Calculated properties

Crystal	Symmetry	System	Functional	Remark	Result
TaSTe	P-6m2, No. 187	-	LAK	-	density of states N(E) averaged over approximately EF ± 0.2 eV 1.082 states/eV per atom
NbW2Mo2	Fmm2, No. 42	-	DFT (PBEsol)	-	density of states N(E) averaged over approximately EF ± 0.2 eV 0.478 states/eV per atom
Sr2CdAlBi4	I-4m2, No. 119	-3% biaxial strain parallel to (001)	PBE+D4	-	density of states N(E) averaged over approximately EF ± 0.2 eV 0.262 states/eV per atom
SiTiN2F2	Cmmm, No. 65	lattice fixed to that of SiGeN2F2	PBE+D3(BJ)	doubtful	density of states N(E) averaged over approximately EF ± 0.2 eV 0.262 states/eV per atom; maximum site-projected spin moment 0.297 Bohr magnetons
BaHg	Pm-3m, No. 221	-	DFT (PBE)	-	density of states N(E) averaged over approximately EF ± 0.2 eV 0.722 states/eV per atom; average vF 6.419 10⁵ m/s
Ga2NP	P-3m1, No. 164	at 1.5 GPa	rVV10	-	density of states N(E) averaged over approximately EF ± 0.2 eV 0.257 states/eV per atom
α′-Ag3In	Pm-3m	-	WC	-	density of states N(E) averaged over approximately EF ± 0.2 eV 0.309 states/eV per atom; average vF 12.10 10⁵ m/s
CoAg	Cmmm	-	r2SCAN meta-GGA	-	density of states N(E) averaged over approximately EF ± 0.2 eV 0.611 states/eV per atom; average vF 4.790 10⁵ m/s; spin polarisation near the Fermi level -57.99 %; maximum site-projected spin moment 2.077 Bohr magnetons